crystal	space group	functional	remark	result
Mn9Fe4Ga11	Cmmm, #65	r²SCAN	the magnetic order is undecided	maximum magnetic moment on an individual atom 3.83 μ_B; μ_0M_s 0.13 T; abs((N_↑ − N_↓)/(N_↑ + N_↓)) at E_F 3 %; ferromagnetic stabilization energy relative to the lowest competing magnetic order -14 meV per magnetic atom
Hf8C4N3	C2/m, #12	r²SCAN	-	volume 12.9 Å³ per atom
Zn24Ga23AsO24N24	Cm, #8	HSE	-	computed E_gap 2.03 eV
MnCrTeO6	P21212, #18	r2SCAN+U+rVV10	-	volume 12.7 Å³ per atom